Calculations on Cu substituting for Au in LaAu (Cmcm) (under -0.5% of biaxial strain in the (001) plane, 1 in 12) with DFT (r2SCAN) yield a substitution energy of 1.5 eV. Calculations on tellurium-site antimony (site 5 of 5) in Cd5HgSTe5 (#156) (1 in 15) with DFT-PBE (remark: doubtful: the moment doesn't fit the electron count, so bands are partly filled on this k-mesh) yield a net spin moment of the cell of 0.574 μB and a largest spin moment on one atom of 0.090 μB. Calculations on a (100) slab of NbRuAl2 (#119) (5.9 Å film) with DFT-PBEsol yield a density of states within about 0.2 eV of the Fermi level of 0.588 states/eV per atom. With rev-vdW-DF2, we obtain for a 2D sheet of BiVC2 (#156) (2 layers) (remark: doubtful) a work function of 4.6 eV.